Simulation summary

[HSEsol] MoAsBr, freestanding sheet: theoretical largest energy gap near the Fermi level = 1.509 eV, theoretical energy separation between the highest filled and lowest empty states = 1.509 eV